DFT results

* zircon-type hafnium silicate, Mn_Hf center, total spin moment of 4 μB in the -1 charge state and 5 μB in the -2 charge state: DD-r²SCAN (remark: such barriers missed their lab check, and real ones can be far lower) classical e⁻ capture barrier (CCD curve crossing, q_initial = -1) 2.28 eV, Marcus barrier for hole capture in charge state -2 0.72 eV
* monoclinic hafnium oxide (P21/c), H_i–Ta_Hf pair, μ_tot(q = +2) = 0 μB, μ_tot(q = +1) = 1 μB, q = +1 in a metastable atomic configuration: DD-r²SCAN (remark: one charge is never the lowest (negative U); the pair isn't bound at some charges; from an extrapolated curve; such barriers missed their lab check, and real ones can be far lower) classical e⁻ capture barrier (CCD curve crossing, q_initial = +2) 0.25 eV
* c-indium oxide, V_In–N_O pair, In site, CN = 6 (O), d_avg = 2.19 Å, M = 1 μB (q = +1), 2 μB (q = 0), metastable at q = +1: DD-r²SCAN (remark: one charge is never the lowest (negative U); from an extrapolated curve; such barriers missed their lab check, and real ones can be far lower) classical e⁻ capture barrier (CCD curve crossing, q_initial = +1) 0.01 eV, Marcus activation energy for electron capture by the defect in charge state +1 0.01 eV
* monoclinic zirconia, Ti_Zr center, total spin moment of 2 μB in the +2 charge state and 1 μB in the +1 charge state: HSE (remark: the same atoms are lower as another defect; the host also self-traps holes; from an extrapolated curve; such barriers missed their lab check, and real ones can be far lower) classical activation energy for hole capture at charge +1, from the CC diagram 0.19 eV, Marcus barrier for hole capture in charge state +1 0.21 eV
* alpha-alumina (R-3c), C_O center, total spin moment of 2 μB in the 0 charge state and 1 μB in the -1 charge state: HISS (remark: from an extrapolated curve; such barriers missed their lab check, and real ones can be far lower) classical activation energy for hole capture at charge -1, from the CC diagram 1.55 eV
* cubic Y2O3 (Ia-3), Cu on Y's site, on the Y site with 6 O neighbours at a mean 2.28 Å, net spin 2 μB at charge 0 and 1 μB at charge -1, in a metastable form at charge 0: DD-r²SCAN (remark: such barriers missed their lab check, and real ones can be far lower) classical e⁻ capture barrier (CCD curve crossing, q_initial = 0) 2.48 eV
* rutile SnO2 (P42/mnm), Cd on Sn's site, net spin 1 μB at charge -1 and 0 μB at charge -2: HISS (remark: the carrier changes its orbital on the way; from an extrapolated curve; such barriers missed their lab check, and real ones can be far lower) classical activation energy for hole capture at charge -2, from the CC diagram 0.06 eV
* rutile titanium dioxide, Pt_Ti center, total spin moment of 0 μB in the 0 charge state and 1 μB in the -1 charge state: HSE (remark: depends on the cell's size; from an extrapolated curve; such barriers missed their lab check, and real ones can be far lower) classical e⁻ capture barrier (CCD curve crossing, q_initial = 0) 0.00 eV, Marcus activation energy for electron capture by the defect in charge state 0 0.01 eV
* diamond cubic silicon, Zn_Si–In_Si pair, total spin moment of 1 μB in the 0 charge state and 0 μB in the -1 charge state: HISS (remark: such barriers missed their lab check, and real ones can be far lower) classical e⁻ capture barrier (CCD curve crossing, q_initial = 0) 1.39 eV, Marcus activation energy for electron capture by the defect in charge state 0 2.31 eV, Marcus barrier for hole capture in charge state -1 0.12 eV
* zinc blende indium phosphide, Na_In center, total spin moment of 0 μB in the 0 charge state and 1 μB in the -1 charge state: HSE (remark: the spin is unsure; one vibration describes it poorly; from an extrapolated curve; such barriers missed their lab check, and real ones can be far lower) classical activation energy for hole capture at charge -1, from the CC diagram 0.45 eV
* hexagonal gallium nitride, Mg_Ga–Cd_Ga pair, total spin moment of 1 μB in the -1 charge state and 0 μB in the -2 charge state: HISS (remark: the pair isn't bound at some charges; from an extrapolated curve; such barriers missed their lab check, and real ones can be far lower) classical activation energy for hole capture at charge -2, from the CC diagram 0.45 eV
* HZO (Pc), N_i center, total spin moment of 1 μB in the -2 charge state and 0 μB in the -3 charge state: HISS (remark: one charge is never the lowest (negative U); the same atoms are lower as another defect; such barriers missed their lab check, and real ones can be far lower) classical e⁻ capture barrier (CCD curve crossing, q_initial = -2) 0.26 eV, Marcus activation energy for electron capture by the defect in charge state -2 0.29 eV
* IGZO (P2/m), V_In–Sn_Ga pair, cation-ordered model, 6-fold O-coordinated In site, mean neighbour distance 2.19 Å, spin moment 1 μB at charge -1 and 0 μB at charge -2: HISS (remark: the same atoms are lower as another defect; such barriers missed their lab check, and real ones can be far lower) classical e⁻ capture barrier (CCD curve crossing, q_initial = -1) 0.13 eV, Marcus activation energy for electron capture by the defect in charge state -1 0.16 eV, Marcus barrier for hole capture in charge state -2 0.05 eV
* beta-Ga2O3 (C2/m), Ir on Ga's site, on the Ga site with 6 O neighbours at a mean 2.00 Å, net spin 2 μB at charge +2 and 1 μB at charge +1: DD-r²SCAN (remark: the host also self-traps holes; such barriers missed their lab check, and real ones can be far lower) classical activation energy for hole capture at charge +1, from the CC diagram 0.21 eV, Marcus barrier for hole capture in charge state +1 0.20 eV
* 4H-silicon carbide (P63mc), H_i–Ge_Si pair, Si k-site, spin moment 0 μB at q = +1, 1 μB at q = 0, not the ground-state structure at q = +1 but a metastable one: r²SCAN (remark: a lower electronic state was found; one charge is never the lowest (negative U); one vibration describes it poorly; from an extrapolated curve; such barriers missed their lab check, and real ones can be far lower) classical e⁻ capture barrier (CCD curve crossing, q_initial = +1) 0.28 eV, Marcus activation energy for electron capture by the defect in charge state +1 0.22 eV, Marcus barrier for hole capture in charge state 0 0.00 eV
* alpha-quartz silica (P3221), V_Si–P_Si pair, μ_tot(q = 0) = 1 μB, μ_tot(q = -1) = 0 μB, q = 0 in a metastable atomic configuration: HISS (remark: the carrier changes its orbital on the way; such barriers missed their lab check, and real ones can be far lower) classical e⁻ capture barrier (CCD curve crossing, q_initial = 0) 2.32 eV, Marcus barrier for hole capture in charge state -1 0.11 eV
* zinc blende cadmium telluride (F-43m), Pb_Cd center, total spin moment of 1 μB in the +1 charge state and 0 μB in the 0 charge state: HSE (remark: such barriers missed their lab check, and real ones can be far lower) classical e⁻ capture barrier (CCD curve crossing, q_initial = +1) 0.66 eV, Marcus activation energy for electron capture by the defect in charge state +1 0.84 eV, classical activation energy for hole capture at charge 0, from the CC diagram 0.10 eV, Marcus barrier for hole capture in charge state 0 0.07 eV
* zinc blende gallium arsenide, Cu_Ga center, total spin moment of 1 μB in the -1 charge state and 0 μB in the -2 charge state: HSE (remark: from an extrapolated curve; such barriers missed their lab check, and real ones can be far lower) classical activation energy for hole capture at charge -2, from the CC diagram 0.57 eV
* zinc blende gallium phosphide (F-43m), Ir_Ga center, total spin moment of 0 μB in the +2 charge state and 1 μB in the +1 charge state: r²SCAN (remark: such barriers missed their lab check, and real ones can be far lower) classical activation energy for hole capture at charge +1, from the CC diagram 0.01 eV, Marcus barrier for hole capture in charge state +1 0.01 eV
* zinc blende ZnS (F-43m), V_S center, total spin moment of 1 μB in the +1 charge state and 0 μB in the 0 charge state: HISS (remark: one charge is never the lowest (negative U); one vibration describes it poorly; such barriers missed their lab check, and real ones can be far lower) classical e⁻ capture barrier (CCD curve crossing, q_initial = +1) 0.32 eV, Marcus activation energy for electron capture by the defect in charge state +1 0.13 eV, Marcus barrier for hole capture in charge state 0 0.02 eV
* rutile germanium dioxide, V_Ge center, total spin moment of 2 μB in the -2 charge state and 1 μB in the -3 charge state: DD-r²SCAN (remark: the carrier changes its orbital on the way; from an extrapolated curve; such barriers missed their lab check, and real ones can be far lower) classical e⁻ capture barrier (CCD curve crossing, q_initial = -2) 0.11 eV, classical activation energy for hole capture at charge -3, from the CC diagram 0.23 eV
* beta-silicon nitride, H_i–H_i pair, μ_tot(q = -1) = 1 μB, μ_tot(q = -2) = 0 μB, q = -1 in a metastable atomic configuration: HISS (remark: one charge is never the lowest (negative U); the pair isn't bound at some charges; such barriers missed their lab check, and real ones can be far lower) classical e⁻ capture barrier (CCD curve crossing, q_initial = -1) 0.38 eV, Marcus activation energy for electron capture by the defect in charge state -1 0.74 eV
* c-boron nitride, Mn_B center, μ_tot(q = +1) = 1 μB, μ_tot(q = 0) = 2 μB, q = 0 in a metastable atomic configuration: HISS (remark: a lower electronic state was found; such barriers missed their lab check, and real ones can be far lower) classical activation energy for hole capture at charge 0, from the CC diagram 1.41 eV, Marcus barrier for hole capture in charge state 0 1.12 eV
* wurtzite aluminum nitride (P63mc), Cl_N center, μ_tot(q = +1) = 1 μB, μ_tot(q = 0) = 0 μB, q = 0 in a metastable atomic configuration: HISS (remark: such barriers missed their lab check, and real ones can be far lower) classical e⁻ capture barrier (CCD curve crossing, q_initial = +1) 0.03 eV, Marcus activation energy for electron capture by the defect in charge state +1 0.03 eV